1. PtSn2Se6 (space group P-31m, trigonal), neutral fluorine interstitial, 27-atom supercell, referenced to the pure elements: rVV10 defect formation energy -1.22 eV
2. Cd3MgSeTe3 (space group P3m1, trigonal), (11-20) surface, 9.0 Å thick layer: DFT (PBEsol) ionization potential 5.62 eV
3. Sn4S5SeTe2 (space group Pm), Br substituting for S (site 5 of 5), 1 in 10: optPBE-vdW density of states within about 0.4 eV of the Fermi level 0.282 states/eV per atom
4. RuY3Ba (space group P63/mmc, hexagonal), neutral yttrium vacancy defect, 30-atom supercell, referenced to the pure elements: DFT (PBEsol) defect formation energy 2.30 eV
5. ScSH (space group P-6m2), (11-20) surface, 8.7 Å film: WC surface energy 1.43 J/m²
6. Fe2BaSi2 (space group I4/mmm, tetragonal), (101) surface, 11.4 Å thick layer: HSE06 hybrid DFT density of states within about 0.2 eV of the Fermi level 0.311 states/eV per atom, spin polarisation near the Fermi level 39.43 %, largest spin moment on one atom 2.882 μB
7. Pd3CoFe2 (space group P4/mmm, tetragonal), (101) surface, 10.3 Å thick layer: SevenNet-l3i5 (machine-learned potential) surface energy 1.79 J/m²
8. Ru2GeSi (space group Fm-3m, cubic), (110) surface, 4.2 Å thick layer: DFT (PBEsol) work function 4.86 eV
9. Ni2Pd2Au3In2 (space group Cm): SOGGA energy of formation -0.21 eV per atom
10. Pt2TaS2Se4 (space group Cm, monoclinic): r²SCAN+D3(BJ) lattice constant a 12.95 Å, lattice constant b 3.582 Å, lattice constant c 8.313 Å
11. AlGaSc (space group Pnma, orthorhombic), (010) surface, 8.1 Å thick layer: HSE06 hybrid DFT work function 4.19 eV
12. In2Rh, (10-10) thin film, with a thickness of about 13 Å: v2-sregTM work function 4.23 eV
13. ZrNbSn2S8 (space group Pm), Bi substituting for Sn (site 2 of 2), 1 in 8: rev-vdW-DF2 density of states within about 0.4 eV of the Fermi level 0.208 states/eV per atom
14. NiPd2Pt3Co4 (space group P4/mmm, tetragonal), (110) surface, 7.5 Å thick layer: DFT (PBEsol) density of states within about 0.2 eV of the Fermi level 1.392 states/eV per atom, spin polarisation near the Fermi level -62.31 %, largest spin moment on one atom 2.073 μB
15. Ir3Ru3V2 (space group P-6m2, hexagonal): rSCAN density of states within about 0.4 eV of the Fermi level 1.020 states/eV per atom
16. IrKF6 (space group R-3m, rhombohedral), (11-20) surface, 15.2 Å thick layer: DFT-LDA work function 7.10 eV
17. AgYS2 (space group P-421m, tetragonal), (001) surface, 8.2 Å thick layer: r2SCAN meta-GGA ionization potential 5.71 eV
18. SrGeF6 (space group Fm-3m, cubic), (001) surface, 12.6 Å thick layer: r2SCAN meta-GGA surface energy 0.32 J/m²
19. enargite-type Cu3SbS4, hafnium atom occupying an antimony lattice site, substituted fraction x = 1/4: r2SCAN meta-GGA lattice constant a 7.535 Å, lattice constant b 6.533 Å, lattice constant c 6.273 Å, mean distance from the doped site to its 4 nearest neighbours 2.410 Å, change in volume per atom -0.265 %
20. La2AuGe (space group P4/mmm), (110) surface, 5.1 Å film: BEEF-vdW work function 3.23 eV
21. Ge3As2Sb (space group C2/m, monoclinic): r²SCAN+D3(BJ) energy of formation 0.00 eV per atom
22. Al2GaN3 (space group P31m, trigonal): r2SCAN meta-GGA lattice constant a 5.424 Å, lattice constant c 5.058 Å
23. LaAg2SnGe (space group I4mm), (100) surface, 6.6 Å film: DFT (PBEsol) density of states within about 0.2 eV of the Fermi level 0.549 states/eV per atom
24. RbK2TeH (space group P4/mmm), As substituting for Te, 1 in 8: PBEsol+SOC net spin moment of the cell 0.969 μB, largest spin moment on one atom 0.295 μB, largest orbital moment on one atom, in size 0.114 μB
25. VPt (space group P4/mmm): HSE06 hybrid DFT density of states within about 0.4 eV of the Fermi level 0.469 states/eV per atom
26. MgBeSi2As3P (space group P1): HSE03 theoretical band gap 1.59 eV
27. YbSi3 (space group I4/mmm, tetragonal): DFT (PBEsol) density of states within about 0.4 eV of the Fermi level 0.731 states/eV per atom
28. In5Ag (space group P4/mmm, tetragonal): r²SCAN+SOC density of states within about 0.4 eV of the Fermi level 0.417 states/eV per atom
29. Ta2HfV2C5 (space group R3m, rhombohedral), nitrogen atom occupying a carbon lattice site (next to 3 Hf and 3 Ta), substituted fraction x = 1/20: HSE06 hybrid DFT (remark: doubtful: the cell isn't fully relaxed) substitution energy -1.17 eV
30. Al3Cu3Pt (space group R3m, rhombohedral), zinc atom occupying an aluminum lattice site (next to 9 Al and 3 Pt), substituted fraction x = 1/12: r2SCAN meta-GGA lattice constant a 2.774 Å, lattice constant c 43.23 Å, mean distance from the doped site to its 12 nearest neighbours 2.727 Å, change in volume per atom -0.521 %
31. Fe2NbTi3 (space group P4/mmm, tetragonal), (110) surface, 8.3 Å thick layer: HSE06 hybrid DFT (remark: doubtful: it includes the strain energy of another functional's geometry) surface energy 2.70 J/m²
32. SnHf4AsN2 (space group P-6m2, hexagonal), neutral nitrogen vacancy defect, 32-atom host supercell: r2SCAN meta-GGA (remark: doubtful) density of states within about 0.4 eV of the Fermi level 0.394 states/eV per atom